Simulation summary

We ran HSE06 on CuPSe(001) (space group Pnma, #62) (5.4 Å film) and found that its theoretical band gap is 0.0 eV.
We ran r2SCAN on Fe3V2Ta(101) (space group P4/mmm, #123) (10.7 Å film) and found that its theoretical band gap is 0.0 eV.